{"formula": "MnLi₂Cl₄", "sg": "Imma, no. 74", "xc": "PBEsol+U", "ν of the most intense IR absorption [cm^-1]": 232, "integrated molar absorption coefficient of the strongest IR line [km/mol per formula unit]": 369, "summed intensity of all IR-active modes per unit volume [km/mol per Å³]": 12.74, "fraction of the total IR intensity in the strongest line [%]": 20, "highest Γ-point phonon frequency without LO–TO splitting [cm^-1]": 367}
{"formula": "CuAu-ordered AlGaAs₂", "xc": "r2SCAN", "ν of the most intense IR absorption [cm^-1]": 354, "integrated molar absorption coefficient of the strongest IR line [km/mol per formula unit]": 488, "summed intensity of all IR-active modes per unit volume [km/mol per Å³]": 11.45, "fraction of the total IR intensity in the strongest line [%]": 47, "highest Γ-point phonon frequency without LO–TO splitting [cm^-1]": 374}